crystal	symmetry	theory	remark	result
BeHgMg$_2$Te$_4$	R3m	MACE-MPA-0 (machine-learned potential)	-	elastic stiffness constant C$_{44}$ 11.72 GPa; Hill-averaged Poisson ratio 0.343; aggregate compressional wave velocity V$_P$ 3.482 km/s; isotropic aggregate V$_S$ 1.704 km/s; Debye temperature derived from elastic moduli 179.6 K
ordered Mg$_2$Ge$_{0.5}$Sn$_{0.5}$	R$\bar{3}$m	PET-OMAD-S (machine-learned potential)	-	elastic stiffness constant C$_{44}$ 30.36 GPa; Hill-averaged Poisson ratio 0.240; aggregate compressional wave velocity V$_P$ 4.945 km/s; isotropic aggregate V$_S$ 2.893 km/s; Debye temperature derived from elastic moduli 333.7 K
TaNbSn	I4mm	PET-OMat-S (machine-learned potential)	-	elastic stiffness constant C$_{44}$ 90.85 GPa; Hill-averaged Poisson ratio 0.285; aggregate compressional wave velocity V$_P$ 4.768 km/s; isotropic aggregate V$_S$ 2.616 km/s; Debye temperature derived from elastic moduli 323.5 K
InAl$_5$P$_3$Sb$_3$	P3m1	PET-MAD-S 1.6 (machine-learned potential)	-	elastic stiffness constant C$_{44}$ 28.89 GPa; Hill-averaged Poisson ratio 0.283; Vickers hardness H$_V$ from an empirical formula 4.670 GPa; aggregate compressional wave velocity V$_P$ 5.162 km/s; isotropic aggregate V$_S$ 2.841 km/s; Debye temperature derived from elastic moduli 320.0 K
B2NP	I-42d	PET-MAD-S 1.6 (machine-learned potential)	-	elastic stiffness constant C$_{44}$ 253.5 GPa; Hill-averaged Poisson ratio 0.143; Vickers hardness H$_V$ from an empirical formula 33.64 GPa; aggregate compressional wave velocity V$_P$ 12.91 km/s; isotropic aggregate V$_S$ 8.334 km/s; Debye temperature derived from elastic moduli 1328 K
W$_4$CuGa	I422	MACE-MPA-0 (machine-learned potential)	-	elastic stiffness constant C$_{44}$ 121.5 GPa; Hill-averaged Poisson ratio 0.371; aggregate compressional wave velocity V$_P$ 5.026 km/s; isotropic aggregate V$_S$ 2.277 km/s; Debye temperature derived from elastic moduli 311.1 K
Gd$_2$Cu$_2$GeSn	P$\bar{6}$m2	HSE06	-	elastic stiffness constant C$_{44}$ 58.85 GPa; maximum atom-resolved spin moment 7.131 μB; Hill-averaged Poisson ratio 0.228; aggregate compressional wave velocity V$_P$ 4.306 km/s; isotropic aggregate V$_S$ 2.557 km/s; Debye temperature derived from elastic moduli 304.4 K
Ca$_2$Au$_2$AsBi	P3m1	PET-MAD-S 1.6 (machine-learned potential)	-	elastic stiffness constant C$_{44}$ 24.11 GPa; Hill-averaged Poisson ratio 0.299; aggregate compressional wave velocity V$_P$ 3.103 km/s; isotropic aggregate V$_S$ 1.662 km/s; Debye temperature derived from elastic moduli 190.2 K
Y$_2$Cu$_3$Zn	R$\bar{3}$m	MACE-MPA-0 (machine-learned potential)	-	elastic stiffness constant C$_{44}$ 22.16 GPa; Hill-averaged Poisson ratio 0.332; aggregate compressional wave velocity V$_P$ 4.055 km/s; isotropic aggregate V$_S$ 2.035 km/s; Debye temperature derived from elastic moduli 261.0 K
CsTlTiF$_6$	P312	PET-MAD-S 1.6 (machine-learned potential)	-	elastic stiffness constant C$_{44}$ 8.36 GPa; Hill-averaged Poisson ratio 0.340; aggregate compressional wave velocity V$_P$ 2.514 km/s; isotropic aggregate V$_S$ 1.236 km/s; Debye temperature derived from elastic moduli 146.9 K
WCo$_4$Al$_3$	I4/mmm	SevenNet-l3i5 (machine-learned potential)	-	elastic stiffness constant C$_{44}$ 90.27 GPa; Hill-averaged Poisson ratio 0.413; aggregate compressional wave velocity V$_P$ 5.482 km/s; isotropic aggregate V$_S$ 2.112 km/s; Debye temperature derived from elastic moduli 307.6 K
MgCdHg2Se4	P3m1	PBEsol	-	elastic stiffness constant C$_{44}$ 12.06 GPa; Hill-averaged Poisson ratio 0.373; aggregate compressional wave velocity V$_P$ 3.293 km/s; isotropic aggregate V$_S$ 1.483 km/s; Debye temperature derived from elastic moduli 164.0 K
MoRu$_5$Al$_4$	P4/mmm	PET-MAD-S 1.6 (machine-learned potential)	-	elastic stiffness constant C$_{44}$ 114.9 GPa; Hill-averaged Poisson ratio 0.281; aggregate compressional wave velocity V$_P$ 6.287 km/s; isotropic aggregate V$_S$ 3.472 km/s; Debye temperature derived from elastic moduli 482.8 K
NaAlTe$_2$	I$\bar{4}$2d	PBEsol	-	elastic stiffness constant C$_{44}$ 11.02 GPa
Sc$_2$Cu$_3$In$_2$	R$\bar{3}$m	MACE-MPA-0 (machine-learned potential)	-	elastic stiffness constant C$_{44}$ 17.48 GPa; Hill-averaged Poisson ratio 0.361; aggregate compressional wave velocity V$_P$ 3.827 km/s; isotropic aggregate V$_S$ 1.782 km/s; Debye temperature derived from elastic moduli 225.8 K
CsCO$_3$	R$\bar{3}$c	HISS	-	elastic stiffness constant C$_{44}$ 4.84 GPa; Hill-averaged Poisson ratio 0.364; aggregate compressional wave velocity V$_P$ 2.533 km/s; isotropic aggregate V$_S$ 1.172 km/s; Debye temperature derived from elastic moduli 136.8 K
MgLa4Al	P4/mmm	PET-MAD-S 1.6 (machine-learned potential)	doubtful: it relaxed to a cell whose proportions differ from the given one's by over 8%	elastic stiffness constant C$_{44}$ 25.22 GPa; Hill-averaged Poisson ratio 0.361
Ca$_2$Pd$_3$Si	R$\bar{3}$m	SevenNet-0 (machine-learned potential)	-	elastic stiffness constant C$_{44}$ 22.44 GPa; Hill-averaged Poisson ratio 0.364; aggregate compressional wave velocity V$_P$ 4.555 km/s; isotropic aggregate V$_S$ 2.104 km/s; Debye temperature derived from elastic moduli 266.4 K
GaAsSiTe	P3m1	rev-vdW-DF2	-	elastic stiffness constant C$_{44}$ 14.17 GPa; Hill-averaged Poisson ratio 0.231
HfAlSe	P4/nmm	MACE-MPA-0 (machine-learned potential)	-	elastic stiffness constant C$_{44}$ 63.21 GPa; Hill-averaged Poisson ratio 0.281
WVC$_2$	P31m	PET-OMat-S (machine-learned potential)	-	elastic stiffness constant C$_{44}$ 144.8 GPa; Hill-averaged Poisson ratio 0.293; aggregate compressional wave velocity V$_P$ 6.833 km/s; isotropic aggregate V$_S$ 3.694 km/s; Debye temperature derived from elastic moduli 559.2 K
La4AuGa	P4/mmm	MACE-MPA-0 (machine-learned potential)	-	elastic stiffness constant C$_{44}$ 16.56 GPa; Hill-averaged Poisson ratio 0.356; aggregate compressional wave velocity V$_P$ 2.722 km/s; isotropic aggregate V$_S$ 1.287 km/s; Debye temperature derived from elastic moduli 137.6 K
TiCo$_4$Pt	F$\bar{4}$3m	PBEsol	-	elastic stiffness constant C$_{44}$ 93.55 GPa; maximum atom-resolved spin moment 1.476 μB; Hill-averaged Poisson ratio 0.328; aggregate compressional wave velocity V$_P$ 5.593 km/s; isotropic aggregate V$_S$ 2.832 km/s; Debye temperature derived from elastic moduli 413.7 K
Nb$_2$VMn$_3$	P4/mmm	MACE-MPA-0 (machine-learned potential)	-	elastic stiffness constant C$_{44}$ 53.41 GPa; Hill-averaged Poisson ratio 0.361; aggregate compressional wave velocity V$_P$ 6.352 km/s; isotropic aggregate V$_S$ 2.960 km/s; Debye temperature derived from elastic moduli 415.0 K
CaPd$_2$Zn$_2$	I4/mmm	PET-MAD-S 1.6 (machine-learned potential)	-	elastic stiffness constant C$_{44}$ 24.20 GPa; Hill-averaged Poisson ratio 0.377; aggregate compressional wave velocity V$_P$ 3.986 km/s; isotropic aggregate V$_S$ 1.773 km/s; Debye temperature derived from elastic moduli 224.2 K
Ca$_2$BiSbO$_6$	R$\bar{3}$	PBEsol	-	elastic stiffness constant C$_{44}$ 58.39 GPa; Hill-averaged Poisson ratio 0.294; aggregate compressional wave velocity V$_P$ 5.854 km/s; isotropic aggregate V$_S$ 3.162 km/s; Debye temperature derived from elastic moduli 435.5 K
Y$_3$AgAl$_3$Si$_2$	P$\bar{6}$2m	PBEsol	-	elastic stiffness constant C$_{44}$ 82.11 GPa; Hill-averaged Poisson ratio 0.244; aggregate compressional wave velocity V$_P$ 5.887 km/s; isotropic aggregate V$_S$ 3.427 km/s; Debye temperature derived from elastic moduli 421.2 K
LiPtIn2	Fm-3m	PBEsol	-	elastic stiffness constant C$_{44}$ 62.42 GPa; Hill-averaged Poisson ratio 0.341; aggregate compressional wave velocity V$_P$ 3.759 km/s; isotropic aggregate V$_S$ 1.847 km/s; Debye temperature derived from elastic moduli 239.0 K
ZnIn$_2$PbCl$_6$	R3	HSE06	-	elastic stiffness constant C$_{44}$ 1.36 GPa
Sc$_3$RuAg$_2$	P4/mmm	PET-OMat-S (machine-learned potential)	-	elastic stiffness constant C$_{44}$ 43.44 GPa; Hill-averaged Poisson ratio 0.316; aggregate compressional wave velocity V$_P$ 4.676 km/s; isotropic aggregate V$_S$ 2.425 km/s; Debye temperature derived from elastic moduli 302.7 K
ZnHg$_3$SeTe$_3$	R3m	PBEsol	-	elastic stiffness constant C$_{44}$ 12.60 GPa; Hill-averaged Poisson ratio 0.347; aggregate compressional wave velocity V$_P$ 2.967 km/s; isotropic aggregate V$_S$ 1.435 km/s; Debye temperature derived from elastic moduli 152.4 K
B$_4$N$_2$PAs	R3m	SevenNet-l3i5 (machine-learned potential)	doubtful: it relaxed to a cell whose proportions differ from the given one's by over 8%	elastic stiffness constant C$_{44}$ 136.4 GPa; Hill-averaged Poisson ratio 0.289; Vickers hardness H$_V$ from an empirical formula 14.63 GPa; aggregate compressional wave velocity V$_P$ 8.772 km/s; isotropic aggregate V$_S$ 4.775 km/s; Debye temperature derived from elastic moduli 772.5 K